Simulation summary

Calculations on CrK2H5 (P4/mmm) with HSE yield a computed VBM–CBM gap of 4.15 eV.
With r²SCAN, we obtain for PbInIO6 (P312) a computed VBM–CBM gap of 2.27 eV.
With r²SCAN, we obtain for HoLi3Sb2 (P-3m1) (remark: 4f levels left out) a computed VBM–CBM gap of 0.00 eV.
With HSE, we obtain for Pu3HgCs2O12 (C2/m) a computed VBM–CBM gap of 2.39 eV.
With HSE, we obtain for RbLiCdTe2 (I-4m2) a computed VBM–CBM gap of 2.28 eV.
With HSE, we obtain for MnAgK2Br6 (C2/m) a computed VBM–CBM gap of 0.00 eV.
Calculations on C9H11IO3 (P-1) with HSE yield a computed VBM–CBM gap of 5.05 eV.
With HSE, we obtain for FeTeSe (Pmn2_1) a computed VBM–CBM gap of 0.00 eV.
Calculations on Bi2ZnRb2Cs2 (R-3m) with HSE yield a computed VBM–CBM gap of 0.95 eV.
Calculations on Li2NiMn2O6 (Cmce) with HSE yield a computed VBM–CBM gap of 3.22 eV.
With HSE, we obtain for Ti5MnSe10 (P-1) a computed VBM–CBM gap of 0.34 eV.
With r²SCAN, we obtain for In4Ni2Tm5 (Pbam) (remark: 4f levels left out) a computed VBM–CBM gap of 0.00 eV.